Simulation summary

Formula & System & Method & Remark & EB(Rh 3d5/2) (EF = 0, calibrated to one experimental line) [eV] & Rh 3d5/2 BE shift from the substrate signal [eV] \\
\hline
bare Rh(111) surface & surface Rh atom (bonded to 9 Rh, and to S of the adsorbate; 0.1 Å above the adsorbate-free surface's top heavy atom; one of 3 alike) beside reacted SOCl2 (split into OS (on Rh) and 2 × Cl (on Rh)), coverage 1.01 per nm² & PBEsol ΔSCF on r2SCAN+rVV10 geometries & other products may be lower & 307.00 & -0.22 \\